First-principles data

compound  symmetry  case  measured  functional  formation energy [eV/atom]
Cr3B4  Immm, No. 71  -  formation enthalpy -281.2 kJ/mol (orthorhombic, 298 K)  r²SCAN  -0.37
Ba3Fe2O5Br2  I213, No. 199  -  -  r2SCAN+rVV10  -2.46
LaIr5PbB2  R-3m, No. 166  spin polarization neglected  -  r²SCAN  -0.42
LiAlH4  I41/a  -  LiAlH4 (monoclinic, P21/c): formation enthalpy -117 kJ/mol (298.15 K)  r²SCAN  -0.19
SrCaSb  P4/nmm, No. 129  -  -  r2SCAN+rVV10  -1.05
MgAuAs  P63mc, No. 186  -  -  r²SCAN  -0.38
LiNiMn2F7  P-1, No. 2  -  -  r2SCAN+U  -2.76
Sc2Rh5PdB2  P4/mmm, No. 123  -  -  r²SCAN  -0.79
Si6C8N3F15  P3  -  -  r2SCAN+rVV10  -2.19
CsAgSiCl6  P-1  -  -  r²SCAN  -1.44
CuBr  Fm-3m  -  CuBr (sphalerite, F-43m): formation enthalpy -0.5421 eV/atom  r2SCAN+D4  -0.17
Ba2NBr  R-3m, No. 166  -  -  HSE  -1.29
MnZrO3  R3c  -  -  r2SCAN+U+rVV10  -3.06
Li3NiO3  P312, No. 149  -  -  r²SCAN  -1.58
Ti2NiBeP2  Pmn21, No. 31  -  -  r²SCAN  -0.97
TlCdCl3 (thallium cadmium trichloride)  Pnma, No. 62  -  -  r²SCAN  -1.33